First-principles data

GaAlIn2Se4 (space group Cm, No. 8) by hybrid DFT (HSE06) → energy relative to the composition-weighted average of InAlSe2 and InGaSe2 in their Cm forms 0.885 meV per atom, hole effective mass (harmonic mean over directions) 0.393 m_e